First-principles data

formula & case & theory & remark & initial-state chemical shift of the Zn 1s binding energy from its mean in the defect-free film [eV] & Zn 1s BE shift (initial state only, same atom, defective minus pristine) [eV] \\
\hline
low-density a-InGaZnO$_4$ (ρ = 4.75 g/cm³) & Zn atom (bonded to 4 O; 3.09 Å from the defect) at interstitial H (charge +1; as a hydroxyl; nearest metals In at 2.6 Å, In at 2.6 Å, Zn at 2.8 Å, In at 2.8 Å and Zn at 3.0 Å) & DFT-r2SCAN & not checked against measurements; a learned potential made the glass; without the cell's charged background, about 0.2 eV higher per unit of positive charge; with the core hole its sign may differ & -0.29 & 0.16 \\